Simulation summary

When solid Rh(C15H23Si2)(cod) (C15H23Si2 has SMILES C[Si](C)(C)c1cc([Si](C)(C)C)[c-]2ccccc12) (molecular crystal, space group P21/c, 4 formula units per primitive cell, hypothetical packing copied from the Co analogue) is calculated with r2SCAN+rVV10//rev-vdW-DF2 (remark: the same calculation in rev-vdW-DF2 missed its lab check on differences between like compounds), the E_sub (no ZPE or thermal corrections) is 131.2 kJ mol⁻¹ and the latent heat of sublimation at 298 K, estimated by subtracting 2RT from the static energy is 126.2 kJ mol⁻¹. When the aqueous equilibrium [AsO2(OH)2]⁻ + C2H5NO2 + H2O ⇌ [As(C2H4NO2)(OH)5]⁻ (ligand, in any protonation state: glycinate) is calculated with ωB97M-V/SMD//B3LYP-D4 with no outer waters (remark: not checked against measurements, and ωB97M-V/SMD's mean absolute error on binding constants is 8.1 log units), the base-10 logarithm of the equilibrium constant at 25 °C is -8.5 and the standard reaction Gibbs energy at 25 °C is 48.4 kJ mol⁻¹. When monoclinic P21/c ZrO2 co-doped with La (6.25%) and Nb (6.25%) on the cation sublattice (clamped to the polar phase's (001) plane at 0% biaxial strain, in its own lowest orientation, one quasi-random Zr28La2Nb2O64 cell) is calculated with r2SCAN+rVV10 (remark: not checked against measurements), the minimum pseudocubic lattice parameter is 5.097 Å, the intermediate edge length of the pseudocubic cell is 5.287 Å and the longest cell edge in the pseudocubic setting is 5.293 Å. When the etch step HBr(g) → Br (on 3 Y) + H (on 1 O) (HBr splitting its H-Br bond, starting over Y and O) on fluorinated bixbyite Y2O3(111) surface with 3.1 bridging F/nm² (1.94 nm² cell) is calculated with HSE06-D3(BJ)//r2SCAN+rVV10 (remark: not checked against measurements), the product energy relative to the separated reactants is -3.00 eV. When monoclinic (P21/c) Hf0.5Zr0.5O2 with Y on 3.12% of cation sites and H on 1.56% of anion sites (stress-free, one quasi-random Zr16Hf15YO63H cell) is calculated with LDA (remark: not checked against measurements), the minimum pseudocubic lattice parameter is 5.078 Å, the intermediate edge length of the pseudocubic cell is 5.163 Å and the longest cell edge in the pseudocubic setting is 5.238 Å. We ran PBEsol on rescaled r2SCAN geometries on H trapped at a vacancy of Rh in RhSi in Pnma (remark: not checked against measurements) and found that its log₁₀(N_vac/N_host) for a trapped H fraction of 0.5 at T = 100 °C is -4.9, its log₁₀(N_vac/N_host) for a trapped H fraction of 0.5 at T = 400 °C is -2.8 and its log₁₀(N_vac/N_host) for a trapped H fraction of 0.5 at T = 800 °C is -1.7. When a Zn atom (bonded to 4 O at 1.85 to 2.05 Å) in amorphous In-Zn oxide (In:Zn = 1:2) (defect-free, quenched sample 2) is calculated with HSE06 on r2SCAN geometries (remark: such values missed their lab check; a learned potential made the glass), the ⁶⁷Zn NQCC (C_Q) is -30.7 MHz. We ran harmonic transition-state theory on rev-vdW-DF2 on the elementary step CH3CHC(O)CCHC* + * → CH2CHC(O)CCHC* + H* on Mo(110) (remark: this method missed its lab check on barriers) and found that its log₁₀ of the forward rate constant k_f (s⁻¹) at 200 °C is 10.8, its log₁₀ of the forward rate constant k_f (s⁻¹) at 300 °C is 11.2, its log₁₀ of the forward rate constant k_f (s⁻¹) at 400 °C is 11.5 and its log10 of the reverse reaction rate per site in s⁻¹ at unit coverages and 300 °C is 5.4. When the Langmuir–Hinshelwood step Al(N(CH3)2)3* + TiCl4* → Al(N(CH3)2)3Cl* + TiCl3* on the Al-terminated Al3Ti(110) slab is calculated with rev-vdW-DF2, the Ti–Cl distance in the transition state, breaking bond is 3.15 Å, the Al-Cl bond length in the transition state (forming bond) is 2.82 Å, the TS imaginary mode frequency with a frozen slab (absolute value) is 136 1/cm, the net Bader charge of the adsorbate at the transition state is -2.22 e and the ZPVE correction to the forward barrier height is 0.00 eV. When a Zn atom (bonded to 4 O at 1.94 to 2.16 Å) in amorphous multicomponent oxide with In, Ga and Zn cations in a mole ratio of 1:1:2 (defect-free, quenched sample 4) is calculated with HSE06 on r2SCAN geometries (remark: such values missed their lab check; a learned potential made the glass), the ⁶⁷Zn NQCC (C_Q) is 22.4 MHz. When an oxygen interstitial defect (O(i)) in ZB InP (in the lowest form on its migration path) is calculated with HSE06 (remark: the same calculation in r2SCAN missed its lab check), the Ω_rel at q = 0 is 14.3 Å3. We ran PBEsol on interstitial N at the coincidence interface of B20 CoSi(001) with O-terminated α-quartz SiO2(0001) (one solute atom per 1.54 nm², matched at 8:7 surface cells, rotated by 0°, SiO2 strained by 2.9% and 1.8%) (remark: the same calculation in r2SCAN missed its lab check; an idealized interface, with no sites tried inside the SiO2; the partner has distorted; the host has moments that may be an artifact; the interface was relaxed in a higher electronic state; the conductor would break within itself first; the fracture surfaces are metastable; the bare oxygen-rich face may have a lower form) and found that its free-surface minus interface segregation energy per solute atom (Rice-Wang, negative = embrittling), with the solute on the CoSi fracture surface is -0.11 eV. We ran r2SCAN on an O atom (bonded to 3 In and 1 Ga; 3.40 Å from the defect) at interstitial H (charge -1; as H on metal; nearest metals In at 1.8 Å, In at 2.1 Å, In at 2.9 Å, In at 2.9 Å and In at 3.2 Å) in amorphous multicomponent oxide with In, Ga and Zn cations in a mole ratio of 10:1:1 (remark: such values missed their lab check; a learned potential made the glass; usually not the lowest form at this charge) and found that its ¹⁷O QCC (C_Q) is -0.78 MHz and its asymmetry parameter η of the electric field gradient tensor is 0.79. When molybdenum diffusion by exchange with a vacancy in NiSi in Pnma, orthorhombic (on Ni's site, paired with a vacancy of Ni, axes b < a < c) is calculated with r2SCAN, the Bader charge on Mo at the saddle point is 0.28 e, the magnetic moment of Mo at the transition state is 0.0 Bohr magnetons, the relaxation volume at the saddle point is 2.6 Å3, the minimum Mo-Si distance at the transition state is 2.34 Å and the minimum Mo-Ni distance at the transition state is 2.79 Å. We ran PBEsol on AlRu in Pm-3m, cubic (in tension along [100], other stresses relaxed) (remark: not checked against measurements) and found that its nominal tensile strain at the stress maximum is 15 %. When the water-solvated [WO2(C6H4NO2)(OH)(H2O)] complex (octahedral, singlet, ligand bound by 1 carboxyl O and 1 ring N; ligand, in any protonation state: picolinate) is calculated with B3LYP-D4/C-PCM with 12 explicit outer waters, the average bond distance between W and the carboxyl O of the ligand is 2.047 Å, the d_av(W–N_ring) is 2.326 Å, the mean bond length ⟨W–O_oxo⟩ is 1.739 Å, the average tungsten–hydroxide bond distance is 1.903 Å, the average W–O_w bond distance is 2.329 Å and the H-bond count with outer waters (solute as donor) is 3. We ran rev-vdW-DF2 on a 3-layer stack of WSi2N4 in AbBcBbA CaAbAaC AbBcBbA stacking (sites lettered from the bottom, anions in capitals) (remark: not checked against measurements) and found that its interlayer gap d between layers 1 and 2 from the bottom, measured between facing atomic planes is 2.997 Å and its interlayer gap d between layers 2 and 3 from the bottom, measured between facing atomic planes is 2.997 Å. We ran optB86b-vdW on monolayer BN on a polar monolayer of CuBiP2Se6 (√7×√7 on 1×1 cells, rotated by 19°, the polar layer strained to fit, the polar layer's dipole away from BN, which lies on its side without the Cu) (remark: not checked against measurements) and found that its vacuum-aligned VBM (upper-side vacuum) is -5.803 eV and its CBM energy referenced to the top-surface vacuum level is -4.640 eV. When the model's 3 Si atoms bonded to three Si and one H in the Si in a stack of SiO2/Si(001) (model 2) is calculated with PBEsol on HSE06 geometries (remark: atoms' shifts narrowly missed their lab check; one small model of the interface; the frozen core made Si's shifts 12% too large in test molecules), the mean initial-state ΔBE(Si 2p) relative to the Si interior average is -0.28 eV, the lowest initial-state Si 2p BE shift with respect to the average line position in the Si interior is -0.42 eV and the highest initial-state silicon 2p binding energy minus the corresponding mean inside the Si is -0.21 eV. We ran r2SCAN on a hydrogen interstitial defect adjacent to an oxygen interstitial defect (H(i)–O(i)) in Si-I (charge -1, Cs symmetry, local vibrational mode: the highest of 5, mainly a stretch of Si-H) (remark: the neighbours' giving way would lower it by roughly 2%) and found that its single-mode anharmonic fundamental ν_01 is 1281 1/cm, its anharmonic first-overtone frequency is 2470 1/cm, its anharmonic fundamental wavenumber with deuterium substituted for hydrogen is 936 1/cm, its anharmonicity-corrected H/D isotopic wavenumber ratio is 1.368 and its percentage change in wavenumber from harmonic to anharmonic is -7.2 %. When Ag3Pt in Pm-3m, cubic is calculated with PBEsol + Boltzmann transport with electron-phonon scattering (remark: the same calculation in r2SCAN missed its lab check on Hall coefficients for a constant mean free path), the ordinary Hall effect (OHE) coefficient at 295 K (weak field, negative for electrons) is -0.794 ×10⁻¹⁰ m³/C and the 295 K carrier Hall mobility (phonon scattering only) is 29 cm²/(V s). When the reaction CH3CH(CH3)O* → CH3CHCH3* + O* on Si-terminated C54-TiSi2(111) is calculated with optB88-vdW//rev-vdW-DF2 (remark: not checked against measurements), the reaction energy relative to isolated adsorbed species, without coadsorbate interactions is -0.68 eV. When a phosphorus-on-nitrogen substitution adjacent to a phosphorus-on-nitrogen substitution (P(N)–P(N)) in wurtzite GaN in P63mc, hexagonal (charge +2) is calculated with r2SCAN, the net atomic charge from Bader analysis for one Ga atom 1.9 Å from the center of the defect is 1.31 e, the mean Bader charge per atom for 4 Ga atoms lying 2.7 Å from the defect center is 1.48 e, the mean Bader charge per atom for 2 N atoms lying 2.9 Å from the defect center is -1.59 e, the mean Bader charge per atom for 2 N atoms lying 3.1 Å from the defect center is -1.57 e, the mean Bader charge per atom for 2 N atoms lying 3.5 Å from the defect center is -1.60 e and the mean Bader charge per atom for 2 Ga atoms lying 3.6 Å from the defect center is 1.50 e. We ran r2SCAN+rVV10 on ZrO2 in the monoclinic P21/c phase (clamped to the polar phase's (101) plane at +3% biaxial strain, in its own lowest orientation) (remark: not checked against measurements) and found that its minimum pseudocubic lattice parameter is 5.034 Å, its intermediate edge length of the pseudocubic cell is 5.149 Å and its longest cell edge in the pseudocubic setting is 5.213 Å. We ran HSE06 on r2SCAN geometries on an H atom (of a hydroxyl; nearest O at 0.970 and 2.37 Å; its O has Ga at 1.92 Å (which has 3 O), In at 2.32 Å (6 O), In at 2.34 Å (6 O)) at an O vacancy holding two H (charge +2; as one H on metal and a hydroxyl; the missing O was bonded to 2 In and 2 Ga; nearest metals Ga at 2.0 Å, In at 2.2 Å, Ga at 2.2 Å, In at 2.7 Å and Ga at 3.4 Å) in a-InGaO (In:Ga = 3:1) (remark: such values missed their lab check, which had only other elements; a learned potential made the glass) and found that its ²H quadrupole coupling constant C_Q is 0.290 MHz and its asymmetry parameter η of the electric field gradient tensor is 0.04. We ran r2SCAN+rVV10 on a substrate-free HfO2 film with a thickness of 2 cation layers, cut parallel to the (010) plane of the polar Pca21 crystal (polar axis c, with 2 × (O replaced by 2 F) on each face per 26 Å² cell) (remark: not checked against measurements; the film left that phase as it relaxed, and what it became depends on the search) and found that its average Bader charge on the cations of cation plane 1, counting inwards from the surface (mean of the two sides) is 2.76 e. When a palladium-on-molybdenum substitution (Pd(Mo)) in tetragonal MoSi2 is calculated with PBEsol (remark: not checked against measurements), the ΔE_f at a hydrostatic volume change ΔV/V_0 = -1.5% is 45 meV, the ΔE_f at a hydrostatic volume change ΔV/V_0 = +1.5% is -48 meV, the ΔE_f at -2% biaxial strain in the (001) plane is 111 meV, the ΔE_f at +2% biaxial strain in the (001) plane is -186 meV, the change in defect formation energy at -1% strain under uniaxial stress along [100] is 20 meV and the change in defect formation energy at +1% strain under uniaxial stress along [100] is -36 meV. When the fragmentation of surface-bound MoN(CO)3 into surface-bound MoN(CO)2 and CO on the (001) face of beta-Mo2N terminated by molybdenum and nitrogen is calculated with RPBE//rev-vdW-DF2 (remark: this method puts whole depositions too far uphill), the reaction energy relative to isolated adsorbed species, without coadsorbate interactions is -0.36 eV. We ran r2SCAN on Si on Hf's site in HfSiO4 in I41/amd (charge 0, Cs symmetry, atom: the defect's Si, with 5 O and 1 Si as neighbours) (remark: the structure may be metastable in r2SCAN) and found that its largest eigenvalue of the on-site force-constant matrix (all other atoms held fixed) is 25.7 eV/Å², its on-site IFC (intermediate axis, other atoms fixed) is 23.0 eV/Å² and its on-site force constant along the softest direction (all other atoms fixed) is 16.7 eV/Å². We ran PBEsol on Al2Au in Fm-3m, cubic (fluorite-type structure, in tension along [110], other stresses relaxed) (remark: not checked against measurements) and found that its nominal tensile strain at the stress maximum is 22.5 %. We ran harmonic transition-state theory on rev-vdW-DF2 on the surface reaction CuCl* + B* = Cu* + BCl* on the (111) facet of Cu (remark: this method missed its lab check on barriers; the saddle is only one stage's, and another may be higher; DFT didn't follow the whole path) and found that its log10 of the reverse reaction rate per site in s⁻¹ at unit coverages and 300 °C is 4.2. We ran ωB97M-V//ωB97X-D3(BJ) on gaseous MoF2Cl (name: chlorodifluoromolybdenum) and found that its proportion of Mo 4d character in the vertically ionised molecular orbital is 78 %, its proportion of F 2p character in the vertically ionised molecular orbital is 18 % and its root-mean-square (RMS) radius of the orbital from which the electron is removed in vertical ionization is 1.2 Å.